Computed values

(010) Dy<sub>2</sub>SbSe surface (space group Pmmn)
functional: r²SCAN+rVV10
vacuum work function: 3.25 eV

Mg<sub>2</sub>FeIr<sub>5</sub>B<sub>2</sub> (magnesium iron iridium boride) (space group P4/mbm)
functional: r2SCAN meta-GGA
maximum atomic magnetic moment μ<sub>max</sub>: 3.26 Bohr magnetons
net magnetization: 0.00 T
magnitude of the spin polarization at the Fermi level: 0.00 %
energy advantage of parallel spin alignment over the best alternative arrangement: -26 meV per magnetic atom

antifluorite Be<sub>2</sub>C
functional: HSE06 hybrid DFT
calculated band gap E<sub>g</sub>: 1.92 eV

(010) Nd<sub>3</sub>Se<sub>2</sub>I<sub>5</sub> surface (space group Pnma)
functional: r²SCAN+rVV10
remark: 4f levels left out
ionization potential (IP): 6.49 eV

BiGeSe<sub>3</sub> (space group P-31m)
functional: HSE06+D3
V/N: 26.3 Å³/atom

Ba<sub>15</sub>YZr<sub>4</sub>Ti<sub>12</sub>O<sub>48</sub> (space group Cm)
functional: r2SCAN meta-GGA
shear modulus μ: 85 GPa
Young's modulus of elasticity: 210 GPa

NaSmCoWO<sub>6</sub> (space group P2<sub>1</sub>)
functional: r²SCAN+U+rVV10
shear modulus μ: 65 GPa
Young's modulus of elasticity: 171 GPa

BiSbTe<sub>2</sub>S (space group R3m)
functional: HSE06 hybrid DFT
remark: without spin-orbit coupling
calculated band gap E<sub>g</sub>: 0.64 eV

Ti<sub>5</sub>Te (titanium telluride) (space group C2/m), (100) slab
functional: DFT (PBEsol)
E<sub>surf</sub>: 1.52 J/m²

(011) orthorhombic IrSi surface
functional: RPBE
remark: on (011), O next to Si, H to Ir
RPBE activation energy for H<sub>2</sub>O* dissociation: 0.24 eV
DFT-RPBE transition state energy for dissociative chemisorption of H<sub>2</sub>O: -0.10 eV
RPBE dissociative adsorption energy of H<sub>2</sub>O (adjacent fragments): -1.35 eV

Ca<sub>2</sub>GeO<sub>4</sub> (space group Imma)
functional: r²SCAN+rVV10
shear modulus μ: 61 GPa
Young's modulus of elasticity: 158 GPa

Sc2ZrTe4 (space group C2/m)
functional: r2SCAN meta-GGA
D<sub>calc</sub>: 5.72 g cm⁻³
E<sub>hull</sub> (compound itself excluded from the hull): 27 meV per atom
atomisation energy per atom: 4.56 eV/atom
DOS at the Fermi level: 0.22 per eV per atom